compound & symmetry & theory & remark & formation energy [eV/atom] \\
\hline
Ba4As2ClBr & P2/m, No. 10 & DFT-LDA & doubtful: it includes the strain energy of another functional's geometry & -1.73 \\